Simulation summary

[LAK on r2SCAN geometries] amorphous gallium-zinc oxide (2:1 Ga:Zn), O atom (bonded to 2 Ga and 1 Zn at 1.84 to 1.95 Å), melt-quench model no. 8, without defects (remark: such values missed their lab check; a learned potential made the glass): C_Q(¹⁷O) = 4.84 MHz
[LAK on r2SCAN geometries] amorphous In-Zn oxide (In:Zn = 2:1), O atom (bonded to 3 In and 1 Zn; 3.61 Å from the defect) at an O vacancy holding two H (charge 0; as two H on metals; the missing O was bonded to 1 In and 2 Zn; nearest metals Zn at 2.0 Å, In at 2.1 Å, Zn at 2.3 Å, In at 3.4 Å and In at 3.4 Å) (remark: such values missed their lab check; a learned potential made the glass; the sign means little, as η is near 1): C_Q(¹⁷O) = -0.41 MHz
[r2SCAN] amorphous indium-gallium oxide (1:2 In:Ga), O atom (bonded to 3 Ga; 2.47 Å from the defect) at an O vacancy holding two H (charge +2; as one H on metal and a hydroxyl; the missing O was bonded to 2 Ga; nearest metals Ga at 1.8 Å, Ga at 2.0 Å, Ga at 2.7 Å, In at 3.3 Å and In at 3.5 Å) (remark: such values missed their lab check; a learned potential made the glass): C_Q(¹⁷O) = 4.19 MHz, electric field gradient asymmetry parameter = 0.63
[r2SCAN] amorphous gallium-zinc oxide (1:1 Ga:Zn), O atom (bonded to 2 Ga and 1 Zn; 3.41 Å from the defect) at an O vacancy (charge 0; the missing O was bonded to 2 Ga and 1 Zn; nearest metals Ga at 1.6 Å, Zn at 1.7 Å, Ga at 2.8 Å, Zn at 3.0 Å and Ga at 3.2 Å) (remark: such values missed their lab check; a learned potential made the glass): C_Q(¹⁷O) = 4.29 MHz, electric field gradient asymmetry parameter = 0.46
[r2SCAN] Ga₂O₃ (amorphous), O atom (bonded to 3 Ga; 3.11 Å from the defect) at interstitial H (charge +1; as a hydroxyl; nearest metals Ga at 2.3 Å, Ga at 2.3 Å, Ga at 2.5 Å, Ga at 2.5 Å and Ga at 3.1 Å) (remark: such values missed their lab check; a learned potential made the glass): C_Q(¹⁷O) = 6.45 MHz, electric field gradient asymmetry parameter = 0.42
[LAK on r2SCAN geometries] amorphous gallium-zinc oxide (5:1 Ga:Zn), O atom (bonded to 2 Ga and 1 Zn at 1.82 to 1.99 Å), melt-quench model no. 6, without defects (remark: such values missed their lab check; a learned potential made the glass): C_Q(¹⁷O) = 5.89 MHz
[r2SCAN] amorphous In-Ga-Zn oxide (In:Ga:Zn = 1:2:1), O atom (bonded to 2 Ga and 2 Zn; 3.23 Å from the defect) at an O vacancy holding one H (charge -1; as H on metal; the missing O was bonded to 2 Ga and 1 Zn; nearest metals Ga at 1.4 Å, Ga at 2.1 Å, Zn at 2.6 Å, Ga at 2.9 Å and Ga at 3.1 Å) (remark: such values missed their lab check; a learned potential made the glass; it may ionize in a larger cell; metals trap two of the electrons, and in HSE06 such forms are almost never as stable as charge +1): C_Q(¹⁷O) = -2.98 MHz, electric field gradient asymmetry parameter = 0.69
[LAK on r2SCAN geometries] amorphous indium-zinc oxide (1:2 In:Zn), O atom (bonded to 1 In and 3 Zn at 1.96 to 2.20 Å), melt-quench model no. 4, without defects (remark: such values missed their lab check; a learned potential made the glass): C_Q(¹⁷O) = -2.19 MHz